Computed values

cleavage of the SiF-Si bond beneath the dimer of the H-capped Si9 cage model of Si(100) by OH⁻ in water, 3 further explicit waters, etchant at 1 mol/L, associative path
functional: r²SCAN-D4/SMD//B3LYP-D4
remark: this method missed its lab check; the change with temperature is unreliable
log10 of the Eyring rate per bond in s⁻¹ (80 °C, 1 mol/L of etchant): 6.4